Q: What does HSE06 give for Re_{Mg} in periclase (MgO) (in its lowest form at each charge) (remark: the supercell may bias an open shell's anisotropy; not checked against measurements)?
A: The dE_f/dε_∥ ((001) biaxial strain, tension positive, charge state +2, E_F = E_VBM) is -84 meV/% and the dE^f/dε under [110] uniaxial tension, charge state +2, E_F = E_V is -40 meV/%.